Task: estimate the r²SCAN result for tetragonal LaNiAuSn₂ [P4/nmm].
Answer: quadrupole coupling size (Ni) 5.11 MHz and highest NQR line (Ni) 2.55 MHz

Q: What does r2SCAN+rVV10 give for tetragonal Cs₂KCa₂Cl₇ [I4/mmm]?
A: The quadrupole coupling size (K) is 0.264 MHz, the highest NQR line (K) is 0.132 MHz, the field gradient Vzz (Ca) is -0.41 ×10²¹ V/m², the field gradient's asymmetry (Ca) is 0.00, the quadrupole coupling size (Ca) is 0.400 MHz and the highest NQR line (Ca) is 0.086 MHz.

Task: estimate the r²SCAN result for Sc3Hf2ZrN6 [C2/m].
Answer: quadrupole coupling size (Zr) 1.56 MHz and highest NQR line (Zr) 0.465 MHz

Q: What does r2SCAN+rVV10 give for hexagonal Ca₆NiAs₂ [P6̄2m]?
A: The quadrupole coupling size (As) is 11.0 MHz and the highest NQR line (As) is 5.48 MHz.

Task: estimate the r²SCAN result for tetragonal TaMn₂FeC [P4/mmm].
Answer: quadrupole coupling size (Mn) 22.5 MHz, highest NQR line (Mn) 6.74 MHz, field gradient Vzz (Fe) -1.90 ×10²¹ V/m², field gradient's asymmetry (Fe) 0.00, field gradient Vzz (C) 0.56 ×10²¹ V/m² and field gradient's asymmetry (C) 0.00

Task: estimate the r²SCAN result for tetragonal NbPt₉Ga₂ [P4/mmm].
Answer: quadrupole coupling size (Ga) 2.08 MHz and highest NQR line (Ga) 1.04 MHz

Q: What does r²SCAN give for delta-AlO(OH) [Pmn2₁]?
A: The quadrupole coupling size (H) is 0.143 MHz and the highest NQR line (H) is 0.110 MHz.

Task: estimate the r²SCAN result for monoclinic Sc₂Pd₂Ga [C2/c].
Answer: quadrupole coupling size (Pd) 189 MHz, highest NQR line (Pd) 52.3 MHz, field gradient Vzz (Ga) 2.98 ×10²¹ V/m², field gradient's asymmetry (Ga) 0.59, quadrupole coupling size (Ga) 12.3 MHz and highest NQR line (Ga) 6.50 MHz